Within r²SCAN+rVV10, the reaction Si-CH3 + HCl → Si-Cl + CH4 of one molecule with one Si-CH3 bond in hydrogenated amorphous silicon carbide (a-SiC:H, 42 at.% H, Si40C44H60 cell) (at one 1.87 Å bond picked for a low transition state, with the attacked Si bonded to 1 H and 3 C, and the leaving C to 3 H and 1 Si at angles of 107°, 112° and 114° to the bond, with the molecule beside it, before it reacts) (remark: the glass is a bond-switching model) is found to have an atoms-in-molecules (AIM) charge on the Si undergoing attack of 2.71 e, a q_Bader(leaving C) of -0.71 e, a QTAIM charge of the molecule's Cl atom of -0.31 e and a Bader charge q(H) of the transferred atom of 0.31 e.